Calculated properties

formula  symmetry  functional  result
Zn2SiS4  I-42m  a fit to the RPA's screening (on r2SCAN's bands)  inverse screening radius 1.27 Å⁻¹
AcN  P63mc  r2SCAN meta-GGA  maximum directional lattice thermal conductivity at 300 K from the Boltzmann transport equation with r2SCAN 31.66 W m⁻¹ K⁻¹